First-principles data

formula  space group  case  theory  electronic DOS in a window of about ±0.2 eV centered on the Fermi energy [states/eV per atom]
barium pernitride(0 1 0) surface  C2/c  6.5 Å film  r2SCAN  0.531
lithium silver palladium hydride (LiAg₃Pd₂H₄)  Amm2  (0 1 0) facet, 9.2 Å film  PBE  0.134